Simulation summary

- bismuth copper oxide BiCuO₂ (space group P2₁/m), n-type conduction: HSE06 with spin–orbit coupling S (300 K, doping 1e+18 cm⁻³) -405 μV K⁻¹, S (300 K, doping 1e+19 cm⁻³) -214 μV K⁻¹, S (300 K, doping 1e+20 cm⁻³) -69 μV K⁻¹
- lithium gallium molybdenum oxide LiGaMo₂O₈ (space group P1̄), p-type carriers: r2SCAN with spin–orbit coupling (remark: The holes are so heavy that they may hop rather than move in bands, which the calculation assumes) S (300 K, doping 1e+18 cm⁻³) 763 μV K⁻¹, S (300 K, doping 1e+19 cm⁻³) 565 μV K⁻¹, S (300 K, doping 1e+20 cm⁻³) 366 μV K⁻¹, S (300 K, doping 1e+21 cm⁻³) 166 μV K⁻¹
- mixed-valence perovskite CsAuI₃, p-type carriers: HSE06 with spin–orbit coupling S (300 K, doping 1e+18 cm⁻³) 490 μV K⁻¹, S (300 K, doping 1e+19 cm⁻³) 295 μV K⁻¹, S (300 K, doping 1e+20 cm⁻³) 124 μV K⁻¹, S (300 K, doping 1e+21 cm⁻³) 33 μV K⁻¹
- C₂H₄AgN₅O₅ (space group Cc), p-type carriers: HSE06 with spin–orbit coupling (remark: The holes are so heavy that they may hop rather than move in bands, which the calculation assumes) S (300 K, doping 1e+18 cm⁻³) 727 μV K⁻¹, S (300 K, doping 1e+19 cm⁻³) 528 μV K⁻¹, S (300 K, doping 1e+20 cm⁻³) 333 μV K⁻¹, S (300 K, doping 1e+21 cm⁻³) 152 μV K⁻¹
- LiTaO3 (space group Cmcm), electrons: HSE06 with spin–orbit coupling S (300 K, doping 1e+18 cm⁻³) -473 μV K⁻¹, S (300 K, doping 1e+19 cm⁻³) -280 μV K⁻¹, S (300 K, doping 1e+20 cm⁻³) -119 μV K⁻¹, S (300 K, doping 1e+21 cm⁻³) -31 μV K⁻¹
- Tl2O (space group R-3m), electrons: r2SCAN with spin–orbit coupling (remark: The undoped crystal's own electrons and holes change the coefficient by 10 μV/K or more up to 10¹⁸ per cm³ at 600 K and up to 10¹⁹ at 900 K, and the second set's often at heavier doping and lower temperature too. Those values hang on the gap, and on giving electrons and holes the same relaxation time. r2SCAN usually makes a gap too narrow. HSE06 gives these bands a gap of 0.89 eV) S (300 K, doping 1e+18 cm⁻³) -451 μV K⁻¹, S (300 K, doping 1e+19 cm⁻³) -256 μV K⁻¹, S (300 K, doping 1e+20 cm⁻³) -94 μV K⁻¹, S (300 K, doping 1e+21 cm⁻³) -29 μV K⁻¹
- BeP2 (space group P41212), holes: HSE06 with spin–orbit coupling S (300 K, doping 1e+18 cm⁻³) 531 μV K⁻¹, S (300 K, doping 1e+19 cm⁻³) 334 μV K⁻¹, S (300 K, doping 1e+20 cm⁻³) 151 μV K⁻¹, S (300 K, doping 1e+21 cm⁻³) 47 μV K⁻¹
- C₁₀H₁₈O₄Pb (space group P1̄), p-type carriers: r2SCAN with spin–orbit coupling S (300 K, doping 1e+18 cm⁻³) 671 μV K⁻¹, S (300 K, doping 1e+19 cm⁻³) 472 μV K⁻¹, S (300 K, doping 1e+20 cm⁻³) 274 μV K⁻¹, S (300 K, doping 1e+21 cm⁻³) 76 μV K⁻¹